Simulation summary

We ran r²SCAN+U+rVV10 on rhombohedral MnZr<sub>6</sub>I<sub>12</sub> (space group R-3) and found that its calculated bandgap is 0.2 eV.
We ran HSE on orthorhombic NaLi<sub>2</sub>TaO<sub>4</sub> (space group Pmn2<sub>1</sub>) and found that its calculated E<sub>g</sub> (direct) is 6.53 eV.
When PbF2 (space group P63/mmc) is calculated with G0W0 with spin-orbit coupling, the calculated bandgap is 6.0 eV. In experiments on PbF2 (phase not stated), the band gap is 5.8 eV (300 K).
When tetragonal ScTi<sub>5</sub>Te<sub>2</sub> (space group P-4m2) is calculated with GGA-PBE, the ΔE<sub>f</sub> is -0.3 eV atom⁻¹.